Calculated properties

At the r²SCAN+rVV10 level, H2O adsorbed on a full inhibitor layer of ethanol (bound by EtOH + OH* → C2H5O* + H2O; 5.4 per nm²) on amorphous Al2O3 with 7.2 OH per nm² (1.11 nm² cell) (remark: one patch of a glass that a learned potential made; the reference surface relaxed to a lower form; the slab has a lower form) shows a difference in cell dipole moment, after minus before adsorption (positive if its positive end points outward) of 0.13 e Å, a zero-point energy correction to the adsorption energy of 0.11 eV and a ΔS$_{ads}$^harm at 250 °C, 1 bar of -146 J/(mol K).
At the r2SCAN level, an O atom (bonded to 1 Ga and 3 Zn; 2.87 Å from the defect) at an O vacancy (charge 0; the missing O was bonded to 1 Ga and 3 Zn; nearest metals Ga at 1.6 Å, Zn at 1.8 Å, Zn at 1.8 Å, Zn at 3.1 Å and Ga at 3.4 Å) in InGaZnO$_4$ (amorphous, quench rate = 3 K/ps) (remark: not checked against measurements; a learned potential made the glass; with the core hole its sign may differ) shows an initial-state O 1s binding energy relative to the average for oxygen in the defect-free film of 0.04 eV and an initial-state O 1s core-level binding energy shift relative to the same atom in the defect-free structure of -0.09 eV.
At the harmonic transition-state theory on RPBE//rev-vdW-DF2 level, CCHCHCHC(C)CHC* → CCHC(C)CHCHCC* + H* on Ru(0001) already carrying 3.9 × 10¹⁴ CO/cm² (surface cell area 1.02 nm²) (remark: the barrier may be too high, as the path starts above the reactants' lowest state) shows a log10 k$_{fwd}$ (s⁻¹) at 200 °C of -2.4, a log10 k$_{fwd}$ (s⁻¹) at 300 °C of 0.4, a log10 k$_{fwd}$ (s⁻¹) at 400 °C of 2.4 and a base-10 logarithm of the per-site reverse rate constant in s⁻¹ at 300 °C and unit coverages of 3.7.
According to DD-PBE0 on HSE06 geometries, a silver-on-silicon substitution (AgSi) in α-quartz silica [P3$_2$21, no. 154] (charge -2, spin 1/2, about C2 symmetry, nucleus: O with 2 Si at 1.59 to 1.64 Å, 4.67 Å from the atom with the most spin, mean of 2 alike) has an isotropic hyperfine interaction with the oxygen-17 nucleus of -2.52 MHz, a ¹⁷O dipolar hyperfine coupling T (A∥ = a$_{iso}$ + 2T) of -0.42 MHz, an electric quadrupole interaction constant eQV_zz/h of O-17 of -5.35 MHz and a spin density integrated over the atom's Voronoi cell of 0.002 electrons.